YHfNO₂ [I2₁2₁2₁] (at 5 GPa) was studied in TASK, where its hole effective mass (harmonic mean over directions) equals 1.008 m₀.

Within r²SCAN, MgZn4SSe4 [R3m] is found to have a hole effective mass (harmonic mean over directions) of 0.380 m₀.

Within HSE06+D3, CHBr₃ [P6₃] (at 8 GPa) (remark: doubtful) is found to have a hole effective mass (harmonic mean over directions) of 0.756 m₀.

Within rVV10, C₁₆H₃₀Si₂ [P-1] (at 1.5 GPa) (remark: doubtful: the cell isn't fully relaxed) is found to have a hole effective mass (harmonic mean over directions) of 2.681 m₀.

Within GGA-PBEsol, YLuSi2O7 [C2] is found to have a hole effective mass (harmonic mean over directions) of 2.628 m₀.

MnC18N5H16O4 [P-1] was studied in HSE (remark: doubtful), where its hole effective mass (harmonic mean over directions) equals 1.810 m₀.

carbon disulfide [Pbcn] (at 2 GPa) was studied in rVV10, where its hole effective mass (harmonic mean over directions) equals 0.787 m₀.

Within GGA-PBEsol, cubic Hf3N4 [I-43d] (-2.4% uniaxial strain along [111]) is found to have a hole effective mass (harmonic mean over directions) of 0.815 m₀, a total energy per atom referenced to zero strain of 7.300 meV atom⁻¹ and a uniaxial stress (tension positive) of -9.376 GPa.

KFeHf₂O₆ [Amm2] was studied in r2SCAN+rVV10 (remark: not the ground state), where its hole effective mass (harmonic mean over directions) equals 1.772 m₀ and its largest local magnetic moment (spin contribution) equals 4.030 μB.

Within LAK, C₅FeO₅ [C2/c] (at 0.5 GPa) (remark: doubtful) is found to have a hole effective mass (harmonic mean over directions) of 6.226 m₀.

CuC2N3 [Pnma] (-1% biaxial strain in the (001) plane) was studied in r²SCAN (remark: doubtful), where its hole effective mass (harmonic mean over directions) equals 2.720 m₀.

Within DFT-LDA, C₁₀H₆B₂F₄N₄ [C2/m] (at 6 GPa) (remark: doubtful) is found to have a hole effective mass (harmonic mean over directions) of 3.945 m₀.